Relaxed structures from a DFT study of Si on B's site next to a vacancy of B in BN (F-43m)

They can include metastable forms, forms that only their symmetry keeps from distorting, and reference structures, such as a clean host or a free molecule. Many lattices were held, and may come from another functional. Learned potentials proposed many of the starting structures, and made any amorphous part.

A supercell with the defect (106 B, 108 N and 1 Si atoms, net moment 2 μB), relaxed in HSE06:
215
Lattice="0 10.8294 0 -10.8294 0 0 0 0 10.8294" pbc="T T T"
B -5.415 1.806 0
B -10.827 3.616 -0.001
B -7.211 3.618 0
B -3.617 3.617 0
B -9.022 5.422 0
B -5.413 5.413 0.001
B -1.806 5.416 0.001
B -10.81 7.236 0.006
B -7.221 7.22 0.008
B -3.617 7.211 0
B -5.422 9.022 0
B -7.235 10.812 0.003
N -6.31 0.909 0.907
N -2.71 0.902 0.903
N -8.106 2.721 0.904
N -4.512 2.71 0.903
N -0.902 2.71 0.903
N -9.925 4.514 0.903
N -6.313 4.515 0.903
N -2.71 4.512 0.904
N -8.121 6.318 0.904
N -4.515 6.314 0.903
N -0.909 6.31 0.907
N -6.319 8.121 0.904
N -2.721 8.107 0.904
N -4.514 9.925 0.903
N -9.856 0.962 0.969
N -9.986 8.046 0.999
N -0.961 9.855 0.969
N -8.043 9.99 1.002
B -5.415 0 1.809
B -10.826 1.832 1.833
B -7.208 1.809 1.812
B -3.614 1.808 1.808
B -9.019 3.619 1.807
B -5.413 3.612 1.806
B -1.808 3.614 1.808
B -7.219 5.418 1.805
B -3.612 5.414 1.807
B 0 5.415 1.81
B -9.026 7.224 1.809
B -5.418 7.219 1.805
B -1.808 7.208 1.812
B -10.817 8.978 1.844
B -7.223 9.023 1.811
B -3.618 9.019 1.807
B -8.981 10.82 1.846
B -1.831 10.826 1.833
N -8.104 0.916 2.738
N -4.511 0.905 2.71
N -0.902 0.902 2.71
N -9.925 2.72 2.72
N -6.312 2.711 2.711
N -2.708 2.708 2.708
N -8.119 4.513 2.709
N -4.512 4.512 2.708
N -0.905 4.511 2.71
N -9.927 6.301 2.725
N -6.316 6.316 2.708
N -2.711 6.312 2.711
N -8.119 8.119 2.717
N -4.513 8.119 2.709
N -0.916 8.104 2.737
N -9.925 9.925 2.721
N -6.301 9.927 2.725
N -2.72 9.925 2.72
B -7.206 0.002 3.623
B -3.617 0 3.617
B -9.019 1.812 3.623
B -5.412 1.807 3.612
B -1.808 1.808 3.613
B -7.217 3.613 3.611
B -3.611 3.611 3.611
B 0 3.617 3.617
B -9.023 5.411 3.616
B -5.415 5.415 3.61
B -1.807 5.413 3.612
B -7.219 7.219 3.612
B -3.612 7.217 3.611
B -0.002 7.206 3.623
B -9.018 9.018 3.617
B -5.411 9.023 3.616
B -1.812 9.019 3.622
B -10.827 10.827 3.618
N -9.927 0.905 4.514
N -6.31 0.906 4.518
N -2.71 0.904 4.512
N -8.118 2.713 4.516
N -4.511 2.709 4.513
N -0.904 2.71 4.512
N -9.927 4.512 4.516
N -6.315 4.512 4.513
N -2.709 4.512 4.513
N -8.119 6.313 4.514
N -4.512 6.315 4.513
N -0.906 6.31 4.518
N -9.926 8.117 4.516
N -6.313 8.119 4.514
N -2.713 8.118 4.516
N -8.117 9.927 4.516
N -4.512 9.927 4.516
N -0.905 9.927 4.514
B -9.021 0 5.415
B -5.412 0 5.414
B -1.809 0.001 5.413
B -7.216 1.808 5.416
B -3.612 1.807 5.414
B -0.001 1.809 5.413
B -9.023 3.613 5.414
B -5.414 3.611 5.415
B -1.807 3.612 5.414
B -7.218 5.414 5.414
B -3.611 5.415 5.415
B -0.001 5.412 5.414
B -9.022 7.215 5.413
B -5.413 7.218 5.414
B -1.807 7.216 5.416
B -7.214 9.022 5.413
B -3.613 9.023 5.414
B 0 9.021 5.415
N -8.118 0.906 6.311
N -4.514 0.904 6.314
N -0.907 0.908 6.309
N -9.927 2.716 6.309
N -6.315 2.709 6.317
N -2.71 2.71 6.314
N -8.12 4.511 6.315
N -4.512 4.512 6.317
N -0.904 4.515 6.315
N -9.927 6.31 6.31
N -6.314 6.314 6.315
N -2.709 6.316 6.317
N -8.117 8.117 6.31
N -4.511 8.12 6.316
N -0.906 8.118 6.311
N -9.926 9.927 6.312
N -6.31 9.927 6.31
N -2.715 9.927 6.309
B -3.618 0.001 7.211
B -0.004 0.004 7.207
B -9.025 1.813 7.207
B -5.416 1.806 7.218
B -1.809 1.809 7.209
B -7.218 3.61 7.219
B -3.611 3.612 7.218
B 0 3.619 7.211
B -9.024 5.411 7.213
B -5.413 5.414 7.218
B -1.806 5.416 7.219
B -10.828 7.212 7.208
B -7.216 7.216 7.213
B -3.609 7.218 7.219
B -9.018 9.018 7.208
B -5.411 9.024 7.213
B -1.812 9.025 7.207
B -7.212 10.828 7.207
N -9.926 0.924 8.091
N -6.316 0.903 8.119
N -2.722 0.906 8.108
N -8.12 2.71 8.119
N -4.514 2.709 8.12
N -0.906 2.722 8.108
N -9.926 4.514 8.12
N -6.315 4.511 8.12
N -2.709 4.514 8.12
N -8.117 6.306 8.11
N -4.511 6.315 8.12
N -0.902 6.316 8.12
N -9.925 8.102 8.092
N -6.306 8.117 8.11
N -2.709 8.121 8.12
N -8.102 9.926 8.092
N -4.514 9.927 8.12
N -0.922 9.926 8.092
B -10.827 1.833 8.987
B -7.219 1.802 9.023
B -3.618 1.808 9.02
B -9.019 3.615 9.02
B -5.415 3.61 9.023
B -1.808 3.619 9.021
B -10.828 5.42 9.025
B -7.216 5.412 9.021
B -3.61 5.416 9.023
B -9.033 7.218 9.016
B -5.412 7.216 9.021
B -1.801 7.22 9.024
B -10.808 9.014 8.983
B -7.219 9.033 9.016
B -3.615 9.02 9.02
B -9.014 10.81 8.982
B -5.419 10.828 9.024
B -1.832 10.827 8.987
N -9.893 9.895 9.747
N -8.025 8.025 9.828
N -8.123 0.899 9.924
N -4.514 0.902 9.926
N -0.965 0.965 9.872
N -9.924 2.71 9.925
N -6.315 2.708 9.926
N -2.721 2.721 9.925
N -8.119 4.515 9.926
N -4.513 4.514 9.926
N -0.902 4.514 9.926
N -9.924 6.321 9.927
N -6.308 6.308 9.924
N -2.708 6.316 9.926
N -4.515 8.12 9.926
N -0.897 8.124 9.925
N -6.322 9.924 9.927
N -2.71 9.924 9.925
B -8.987 1.831 10.827
B -1.832 1.832 10.826
B -1.83 8.987 10.827
Si -10.768 10.768 10.797
B -3.616 10.827 10.828
